formula & symmetry & theory & result \\
\hline
orthorhombic Cr$_{5}$Ir & Cmmm & r²SCAN & bulk resistivity times mean free path along the axis where the product is largest 20.1 ×10⁻¹⁶ Ω m²; spin polarization P of the electric current 61 % \\
SrMg2Al2 & I4/mmm & r²SCAN & bulk resistivity times mean free path along the axis where the product is largest 16.9 ×10⁻¹⁶ Ω m² \\